First-principles data

compound  system  functional  remark  result
reaction 5 TiCpCl3(g) + 31/4 Si3H8(g) → Ti5Si3(s) + 5 cyclo[CH(SiH3)CHCHCHCH](g) + 15/2 SiCl2(g) + 8 H2(g) + 31/4 SiH4(g)  -  ωB97M(2) with measured sublimation enthalpies and rev-vdW-DF2's formation energy of the solid  the same calculation in ωB97M-V missed its lab check  heat of reaction at 298 K (ΔH) 12.60 eV
polar orthorhombic (Pca21) HfO2 with La on 12.5% of the cation sites and compensating vacancies on 3.12% of the O sites  clamped to the polar phase's (111) plane at +2% biaxial strain, in its own lowest orientation, one quasi-random Hf28La4O62 cell  DFT (PBEsol)  not checked against measurements; the best-oriented polar phase is strongly distorted  excess energy over the monoclinic thin film -4.3 meV per formula unit